Computed values

monoclinic Cr5Te6Se2 [C2/m], neutral antisite Te on the Cr sublattice (Te_Cr) (next to 2 Se and 4 Te), simulation box of 26 atoms by HISS → total spin moment m_s of the cell 26.17 μ_B, maximum spin magnetic moment on a single atom 3.499 μ_B
triclinic In5Ga3P5Sb3 [P1], Ru dopant on a Ga site (Ru_Ga) (site 2 of 3), 1/6 substitution by OFR2 (remark: doubtful: it includes the strain energy of another functional's geometry) → energy of substitution 1.8 eV
breyite (CaSiO3) [P-1], Sc substituting for Ca (site 1 of 3), 1 in 6 by DFT (r2SCAN) → energy of substitution 1.7 eV
hexagonal Ba3CaGa3 [P6_3/mmc], neutral Ca vacancy defect (Vac_Ca), simulation box of 42 atoms by r²SCAN+SOC → density of electronic states g(E) within roughly 0.4 eV on either side of the Fermi level 0.592 states/eV per atom
triclinic CaNbO4 [P-1] by MACE-MPA-0 (machine-learned potential) → lowest zone-center optical phonon frequency (negative if imaginary) 74.30 1/cm
HfNbN2 [Pbcm], neutral N vacancy (next to 4 Hf and 2 Nb), 32-atom cell by N12 → density of electronic states g(E) within roughly 0.4 eV on either side of the Fermi level 0.342 states/eV per atom
monoclinic Ga3Al3N2P4 [Pm], neutral Al vacancy defect (Vac_Al) (site 1 of 3), simulation box of 24 atoms by HSE12s (remark: doubtful: the moment doesn't fit the electron count, so bands are partly filled on this k-mesh) → calculated E_LUMO − E_HOMO 0.000 eV, total spin moment m_s of the cell 1.998 μ_B, maximum spin magnetic moment on a single atom 0.344 μ_B
orthorhombic Ta2Ni5 [Ibam], (110) surface plane, slab thickness = 11.0 Å by MS0 → workfunction 4.5 eV
tetragonal Ti4Nb3 [I4/mmm], (101) surface plane, slab thickness = 9.7 Å by r²SCAN+D3(BJ) → density of electronic states g(E) within roughly 0.2 eV on either side of the Fermi level 1.456 states/eV per atom
cubic CrRh3 [Pm-3m] by r²SCAN-L → net magnetization 0.4 Bohr magnetons per atom
Cd2ZnTe3 [Cc] by hybrid DFT (HSE06) → ΔH_f -0.6 eV per atom
SiSe2 [P21/c], Cr substituting for Si (site 1 of 2), 1 in 8 by MACE-MPA-0+D3(BJ) (machine-learned potential) → energy of substitution 0.8 eV
monoclinic In2Al3GaN6 [Pm] by hybrid DFT (HSE06) → ΔE_mix vs. Pmn21 InGa2N3 and Pmn21 InAl2N3 -4.400 meV/atom
Pt2Te [P63/mmc], (0001) surface, 8.7 Å film by r²SCAN+SOC → workfunction 5.0 eV
WRu2Si, (110) film, about 8 Å thick (on the ordered crystal's own axes), with Co for the outermost Ru by DFT (r2SCAN) → workfunction 4.6 eV
tetragonal SrIr2SnSb [P4/nmm], (100) surface plane, slab thickness = 4.4 Å by HSE12s → density of electronic states g(E) within roughly 0.2 eV on either side of the Fermi level 0.525 states/eV per atom
orthorhombic HfZr3N2 [Amm2], (010) surface plane, slab thickness = 7.6 Å by DFT (LDA) → workfunction 2.9 eV
trigonal KAgRuCl6 [P312], Se dopant on a Cl site (Se_Cl), 16.7% Se substitution by PBEsol+DMFT → largest long-lived d-shell local moment in the paramagnetic state 0.646 μ_B, largest equal-time local magnetic moment of any d shell 1.527 μ_B
rhombohedral NiAuSn6 [R-3], (10-10) surface plane, slab thickness = 5.5 Å by r²SCAN+rVV10 → workfunction 4.4 eV
YAl [Pm-3m], (110) surface, 10.1 Å film by r²SCAN+rVV10 → density of electronic states g(E) within roughly 0.2 eV on either side of the Fermi level 0.544 states/eV per atom
hexagonal RuAl6Si2 [P-62m], (10-10) surface plane, slab thickness = 11.7 Å by DFT (PBEsol) → calculated energy gap 0.0 eV
SrAu2AgZn2 [P-3m1] by r²SCAN+SOC → density of electronic states g(E) within roughly 0.2 eV on either side of the Fermi level 0.328 states/eV per atom
Ca3FeN3 [Cmcm], (001) surface, 9.9 Å film by DFT (PBEsol) → net magnetization 0.4 Bohr magnetons per atom
orthorhombic Zr2Ti3C5 [Immm], (010) surface plane, slab thickness = 8.9 Å by SOGGA → density of electronic states g(E) within roughly 0.2 eV on either side of the Fermi level 0.174 states/eV per atom